With transition-state theory on HSE06-D3(BJ)//r2SCAN+rVV10 (no better than guessing on published processes), we obtain for the initial uptake of bis(ethylcyclopentadienyl)ruthenium after the inhibitor (dimethylamino)trimethylsilane (100 Pa; a layer with a one-molecule gap in each cell wherever it stays, which leaves SiOCH with none) on OH-terminated Cu2O(100) (5.6 bridging groups per nm², a model for native Cu oxide) relative to methyl-terminated amorphous SiO2 (2.8 Si-CH3 and 1.4 OH per nm², a model for SiOCH) (at 10 Pa precursor) (remark: r2SCAN+rVV10 missed its lab check on sticking probabilities; first steps on ideal surfaces, not a film's selectivity; one patch of a glass that a learned potential made; the limits are for a further step that takes 1 s or no time; the slab may have a lower form; this approach missed its lab check on selectivity; uptake on SiOCH may be too high; uptake on oxidised Cu is rough) a lower limit of log10 of the uptake rate on oxidised Cu over that on SiOCH (150 °C) of 2.5 and a upper limit of log10 of the uptake rate on oxidised Cu over that on SiOCH (150 °C) of 5.8.

Calculations on the reaction Mo(CH2CHCH2)(Cp)* → Mo(CH2CHCH2)* + (Cp)* on Mo(111) with rev-vdW-DF2 (remark: this method puts whole depositions too far uphill) yield a reaction energy (each species adsorbed separately) of -0.33 eV.

With r2SCAN+rVV10, we obtain for pseudomorphic Ru/Co(0001) (remark: this method missed its lab check on wetting; the program warned about an electronic state) an energy per atom to add monolayer 2 from the unstrained bulk metal of 0.66 eV and an energy per atom to add monolayer 3 from the unstrained bulk metal of 0.68 eV.

With r2SCAN + transition-state theory, we obtain for oxygen vacancy (V_O) in amorphous indium gallium zinc oxide with In:Ga:Zn = 2:3:1 (simulation cell of 174 atoms, sample ID 8) (remark: a learned potential made the glass; not checked against measurements; corrected for the glass's own relaxation) an activation energy of the defect's diffusivity (charge +2, 100 to 400 °C) of 1.14 eV and a log10 of the diffusivity's Arrhenius prefactor in cm²/s (charge +2, 100 to 400 °C) of -2.3.

With HSE06 on r2SCAN geometries, we obtain for a Zn atom (bonded to 4 O; 3.65 Å from the defect) at an O vacancy holding one H (charge +1; as H on metal; the missing O was bonded to 2 Ga and 1 Zn; nearest metals Ga at 1.8 Å, Zn at 1.9 Å, Zn at 2.5 Å, Ga at 3.2 Å and Zn at 3.6 Å) in amorphous gallium zinc oxide with an atomic Ga:Zn ratio of 1:2 (remark: such values missed their lab check; a learned potential made the glass; includes a lasting rearrangement of the glass) a quadrupole coupling C_Q of ⁶⁷Zn of 29.2 MHz.

Calculations on H_i near the a-HfO2/a-SiO2 interface (within amorphous SiO2, 4.0 Å off interface 2, attached to 1 O in charge state q = +1, to 1 Si in charge state q = -1, electron chemical potential at the VBM of a-HfO2, H2 molecules as reference) with HSE06 (remark: one site in one model; includes a wider rearrangement of the stack; its depth differs with its charge; not checked against measurements) yield a formation energy (charge -1) of 5.31 eV.

Calculations on an O atom (bonded to 3 In and 1 Zn; 2.96 Å from the defect) at an O vacancy holding one H (charge -1; as H on metal; the missing O was bonded to 3 In and 1 Zn; nearest metals Ga at 1.7 Å, In at 1.7 Å, In at 2.5 Å, In at 2.9 Å and Zn at 3.2 Å) in amorphous In-Ga-Zn oxide (In:Ga:Zn = 4:1:1) with r2SCAN (remark: such values missed their lab check; a learned potential made the glass; metals trap two of the electrons, and in HSE06 such forms are almost never as stable as charge +1) yield a quadrupole coupling C_Q of ¹⁷O of 2.08 MHz and a field-gradient asymmetry η of 0.42.

Calculations on the etch step *OH + *OH → *O + H2O(g) (H2O forming from OH and a neighbouring OH; once the site has reacted with 2 HBr) on tetragonal SrTiO3(001) (clean, TiO2-terminated) (1.21 nm² supercell) with ωB97M-V//r2SCAN+rVV10 (remark: not checked against measurements; other bonds change too; the initial surface may have a lower form) yield a reaction energy (to the separated products, at the best site found) of 1.56 eV.

Calculations on the reaction of Si(OH)3(OB(OH)2) with NH2OH in water to yield B(OH)2(ONH2) and Si(OH)4 (1 M in pure H2O, no dissociation, no explicit solvent waters) with ωB97M-V/C-PCM//B3LYP-D4 (remark: checked against only a few measurements) yield a Gibbs energy of reaction at 25 °C of -1.4 kJ/mol.

Calculations on the point defect N_{Si} in diamond cubic Si [Fd-3m] (lowest-energy configuration for each charge state) with DD-r2SCAN yield an isotropic principal value of the elastic dipole (positive if it expands the crystal) (charge +1, Fermi level at the valence band top) of -15.9 eV.

Calculations on the gas-phase ion-pair formation e⁻ + imidazole → C3H3N2⁺ (SMILES C1=CN=C[N]1) + H⁻ + e⁻ with PBE0-D3(BJ)//ωB97X-D3(BJ) (remark: not checked against measurements) yield a thermochemical threshold energy at 0 K of 13.20 eV.

With ωB97X-D3(BJ), we obtain for the gas-phase reaction HfCpCl3 + cyclo[OSiH2OSiH2OSiH2] → Hf(OSiH2OSiH2OSiH2(cyclo[CHCHCHCHCH]))Cl3 (second reactant: a molecular model of a siloxane ring of three Si; surface modeled: silica) (remark: the new group bends back onto the metal, which a surface may not allow) a Hf-C distance (broken bond, in the product) of 4.61 Å, a Hf-C Mayer bond order (broken bond, in the product) of 0.00, a Hf-O distance (new bond in the product) of 1.93 Å, a Hf-O Mayer bond order (new bond in the product) of 1.01, a Si-C distance (new bond in the product) of 1.88 Å and a Si-C Mayer bond order (new bond in the product) of 0.95.

Calculations on an O atom (bonded to 2 In and 1 Zn; 3.66 Å from the defect) at an O vacancy (charge +2; the missing O was bonded to 3 In and 1 Zn; nearest metals Zn at 2.1 Å, In at 2.2 Å, In at 2.3 Å, In at 2.3 Å and Ga at 3.4 Å) in non-crystalline In–Ga–Zn oxide with [In]:[Ga]:[Zn] = 10:1:1 with r2SCAN (remark: such values missed their lab check; a learned potential made the glass) yield a quadrupole coupling C_Q of ¹⁷O of 4.98 MHz and a field-gradient asymmetry η of 0.71.

Calculations on the B_{Si}–C_{N} pair in beta-Si3N4 [P63/m] (charge -1, spin 1/2, on the N site with 3 Si at a mean 1.73 Å, about Cs symmetry, nucleus: Si with 4 N at 1.71 to 1.75 Å, 4.1 Å from the atom with the most spin, mean of 2 alike) with HSE06 (remark: the isotropic part lacks core polarization) yield an isotropic ²⁹Si hyperfine coupling a of -2.55 MHz and an axial ²⁹Si hyperfine coupling b (A∥ = a + 2b) of -0.45 MHz.

With HSE06-D3(BJ)//r2SCAN+rVV10, we obtain for tetraisopropoxohafnium adsorbed on AlN(0001) surface terminated by NH2 on three quarters of the top Al and by NH3 on the remaining quarter (surface cell area 1.00 nm²) (remark: not checked against measurements; crowded by its periodic images; the polar slab has an unscreened field) a molecular adsorption energy (negative if bound) of -1.43 eV.

Calculations on an O atom (bonded to 2 In and 2 Ga; 4.00 Å from the defect) at interstitial H (charge -1; as a hydroxyl; nearest metals Ga at 2.4 Å, Ga at 2.4 Å, Ga at 2.4 Å, Ga at 2.5 Å and Ga at 2.8 Å) in amorphous In-Ga-Zn oxide (In:Ga:Zn = 1:4:1) with LAK on r2SCAN geometries (remark: such values missed their lab check; a learned potential made the glass; it may ionize in a larger cell; metals trap two of the electrons, and in HSE06 such forms are almost never as stable as charge +1) yield a quadrupole coupling C_Q of ¹⁷O of -2.83 MHz.